Calculated properties

Q: What does rev-vdW-DF2 give for the reaction CHCC(C)CHCHC* + O* → CCHCHC(C)CC* + OH* on Ir(211) (remark: this method missed its lab check)?
A: The activation energy relative to the separately adsorbed reactants is 1.63 eV.

Task: estimate the optB88-vdW//rev-vdW-DF2 result for the reaction Cu(C2H5)* + H* → Cu* + C2H6* on Al-terminated θ-CuAl2(001) (remark: the same calculation in rev-vdW-DF2 missed its lab check; a lower minimum lies just before the saddle).
Answer: activation energy relative to the separately adsorbed reactants 0.75 eV

Q: What does RPBE//rev-vdW-DF2 give for the reaction Ru(Me-amd)2(CO)2* + H* → Ru(Me-amd)(CO)2* + HMe-amd* on Ru(10-15) (HMe-amd: N,N'-dimethylacetamidine, Me-amd: N,N'-dimethylacetamidinate) (remark: a lower path, on which other bonds change too, may exist; only an estimate, as no saddle converged; further bonds break past the saddle)?
A: The activation energy relative to the separately adsorbed reactants is 1.06 eV.

Task: estimate the r2SCAN+rVV10//rev-vdW-DF2 result for the CH$_{2}$CH + O → CH$_{2}$C + OH reaction with all species adsorbed on Cu(111) (remark: the same calculation in rev-vdW-DF2 missed its lab check).
Answer: activation energy relative to the separately adsorbed reactants 1.02 eV

Q: What does r2SCAN+rVV10//rev-vdW-DF2 give for the reaction MoO2(acac)2* + O* → MoO2(acac)* + CH3C(O)2CHC(CH3)O* on Mo(321) (acac: acetylacetonate) (remark: the same calculation in rev-vdW-DF2 missed its lab check; the barrier may be far too high, as the path may not begin at the reactant's lowest pose; only an estimate, as no saddle converged)?
A: The activation energy relative to the separately adsorbed reactants is 2.38 eV.

Task: estimate the rev-vdW-DF2 result for the Rh(CH$_{2}$CHCH$_{2}$)$_{2}$ + O → Rh(CH$_{2}$CHCH$_{2}$)(CH$_{2}$CHCH) + OH reaction with all species adsorbed on Rh(111) (remark: this method missed its lab check).
Answer: activation energy relative to the separately adsorbed reactants 1.46 eV

Q: What does optB88-vdW//rev-vdW-DF2 give for the reaction Ni(acac)* + O* → Ni* + CH3C(O)2CHC(CH3)O* on Ni(111) (acac: acetylacetonate) (remark: the same calculation in rev-vdW-DF2 missed its lab check; only an estimate, as no saddle converged)?
A: The activation energy relative to the separately adsorbed reactants is 1.87 eV.

Task: estimate the r2SCAN+rVV10//rev-vdW-DF2 result for the reaction N2H4* + F* → NH2NH* + HF* on Mo/N-terminated β-Mo2N(001) (remark: the same calculation in rev-vdW-DF2 missed its lab check; a lower minimum lies just before the saddle).
Answer: activation energy relative to the separately adsorbed reactants 1.10 eV

Task: estimate the rev-vdW-DF2 result for *Ti(CH$_{3}$)Cl$_{2}$ + *AlH$_{3}$Cl → *TiH(CH$_{3}$)Cl$_{2}$ + *AlH$_{2}$Cl on Al-terminated Al$_{3}$Ti(110) (remark: this method missed its lab check).
Answer: activation energy relative to the separately adsorbed reactants 0.28 eV

Q: What does rev-vdW-DF2 give for the elementary step H$_{2}$O(ads) + Cl(ads) → HCl(ads) + OH(ads) on the Si-terminated (10$\bar{1}$2) surface of NbSi$_{2}$ (remark: this method missed its lab check)?
A: The activation energy relative to the separately adsorbed reactants is 0.59 eV.

Q: What does RPBE//rev-vdW-DF2 give for *TiF$_{2}$ + *H → *TiF + *HF on the mixed N/Ti-terminated TiN(100) surface (remark: freeing the products takes more than this barrier; a reactant or product has no intact minimum)?
A: The activation energy relative to the separately adsorbed reactants is 2.25 eV.